DFT results

Ti3Se5 [C2/c, no. 15] / MACE-MPA-0 (machine-learned potential) / lowest zone-centre optic mode frequency (negative when imaginary): 55.38 cm^-1
Hf2SC MAX phase / DFT-LDA / density of electronic states g(E) within roughly 0.2 eV on either side of the Fermi level: 0.166 states/eV per atom